First-principles data

When an orthorhombic (Pca2_1) HfO₂(111) ferroelectric capacitor with Ru(0001) electrodes at zero bias (6 cation planes thick, hcp Ru strained to fit the film, abrupt single-domain model, polarization counted from cubic fluorite, with 1/2 O removed for each outermost cation at its top interface, polarized away from the top interface, planes counted from the interface that the polarization points away from) is calculated with r2SCAN+rVV10 (remark: not checked against measurements), the density of states at the Fermi level in cation plane 1 is 0.18 per eV per cation, the density of states at the Fermi level in cation plane 2 is 0.0085 per eV per cation, the density of states at the Fermi level in cation plane 3 is 0.00041 per eV per cation, the density of states at the Fermi level in cation plane 4 is 0.00039 per eV per cation, the density of states at the Fermi level in cation plane 5 is 0.0067 per eV per cation and the density of states at the Fermi level in cation plane 6 is 0.14 per eV per cation.

When the TaN/o-Hf₀.₅Zr₀.₅O₂/TaN stack in short circuit ((001)-oriented Pca2_1 film, Ta-terminated (111) electrodes) (8 cation planes thick, ordered alloy, rock-salt TaN strained to fit the film, abrupt single-domain model, polarization counted from cubic fluorite, with 1/2 O removed for each outermost cation at its top interface, polarized toward the top interface, planes counted from the interface that the polarization points away from) is calculated with r2SCAN+rVV10 (remark: not checked against measurements; an electrode reconstructed), the density of states at the Fermi level in cation plane 1 is 0.26 per eV per cation, the density of states at the Fermi level in cation plane 2 is 0.015 per eV per cation, the density of states at the Fermi level in cation plane 3 is 0.0018 per eV per cation, the density of states at the Fermi level in cation plane 4 is 0.00023 per eV per cation, the density of states at the Fermi level in cation plane 5 is 0.00038 per eV per cation and the density of states at the Fermi level in cation plane 6 is 0.0043 per eV per cation.

We ran r2SCAN+rVV10 on a shorted PbZr₀.₅Ti₀.₅O₃-based FeCAP (P4mm phase, (001) orientation) with Pt(001) electrodes (16 cation planes thick, ending in (Zr,Ti)O2 below and PbO above, ordered alloy, fcc Pt strained to fit the film, abrupt single-domain model, polarized toward the top interface, planes counted from the interface that the polarization points away from) (remark: not checked against measurements) and found that its density of states at the Fermi level in cation plane 1 is 0.031 per eV per cation, its density of states at the Fermi level in cation plane 2 is 0.0027 per eV per cation, its density of states at the Fermi level in cation plane 3 is 0.00070 per eV per cation, its density of states at the Fermi level in cation plane 4 is 4.3e-05 per eV per cation, its density of states at the Fermi level in cation plane 5 is 1.4e-05 per eV per cation and its density of states at the Fermi level in cation plane 6 is 1.3e-06 per eV per cation.

We ran r2SCAN+rVV10 on a shorted BaTiO₃-based FeCAP (P4mm phase, (001) orientation) with Fe(001) electrodes (16 cation planes thick, ending in TiO2 below and BaO above, bcc Fe strained to fit the film, abrupt single-domain model, polarized away from the top interface, planes counted from the interface that the polarization points away from) (remark: not checked against measurements) and found that its density of states at the Fermi level in cation plane 1 is 0.018 per eV per cation, its density of states at the Fermi level in cation plane 2 is 0.21 per eV per cation, its density of states at the Fermi level in cation plane 3 is 0.0019 per eV per cation, its density of states at the Fermi level in cation plane 4 is 0.085 per eV per cation, its density of states at the Fermi level in cation plane 5 is 0.0011 per eV per cation and its density of states at the Fermi level in cation plane 6 is 0.088 per eV per cation.

When a wurtzite Al₀.₆₇Sc₀.₃₃N(0001) thin-film capacitor with its top and bottom Mo(110) electrodes shorted together (8 cation planes thick, ordered alloy with zigzag chains of the rarer cation, bcc Mo strained to fit the film, single domain, with Ga in place of all the outermost cations at its top interface, polarized toward the top interface, planes counted from the interface that the polarization points away from) is calculated with r2SCAN+rVV10 (remark: not checked against measurements), the density of states at the Fermi level in cation plane 1 is 0.040 per eV per cation, the density of states at the Fermi level in cation plane 2 is 0.0042 per eV per cation, the density of states at the Fermi level in cation plane 3 is 0.00054 per eV per cation, the density of states at the Fermi level in cation plane 4 is 9.2e-05 per eV per cation, the density of states at the Fermi level in cation plane 5 is 0.00023 per eV per cation and the density of states at the Fermi level in cation plane 6 is 0.0015 per eV per cation.

We ran r2SCAN+rVV10 on wurtzite Al₀.₆₇Sc₀.₃₃N(0001) sandwiched between short-circuited Ru(0001) electrodes (8 cation planes thick, ordered alloy with zigzag chains of the rarer cation, hcp Ru strained to fit the film, abrupt single-domain model, with 1 N added for each outermost cation at its top interface, polarized away from the top interface, planes counted from the interface that the polarization points away from) (remark: not checked against measurements) and found that its density of states at the Fermi level in cation plane 1 is 0.020 per eV per cation, its density of states at the Fermi level in cation plane 2 is 0.0038 per eV per cation, its density of states at the Fermi level in cation plane 3 is 0.00051 per eV per cation, its density of states at the Fermi level in cation plane 4 is 0.00020 per eV per cation, its density of states at the Fermi level in cation plane 5 is 0.00048 per eV per cation and its density of states at the Fermi level in cation plane 6 is 0.0018 per eV per cation.

When a shorted PbZr₀.₅Ti₀.₅O₃-based FeCAP (P4mm phase, (001) orientation) with Au(001) electrodes (17 cation planes thick, ending in PbO, ordered alloy, fcc Au strained to fit the film, abrupt single-domain model, planes counted from the interface that the polarization points away from) is calculated with r2SCAN+rVV10 (remark: not checked against measurements), the density of states at the Fermi level in cation plane 1 is 0.0089 per eV per cation, the density of states at the Fermi level in cation plane 2 is 0.0073 per eV per cation, the density of states at the Fermi level in cation plane 3 is 0.00037 per eV per cation, the density of states at the Fermi level in cation plane 4 is 0.00046 per eV per cation, the density of states at the Fermi level in cation plane 5 is 1.2e-05 per eV per cation and the density of states at the Fermi level in cation plane 6 is 3.1e-05 per eV per cation.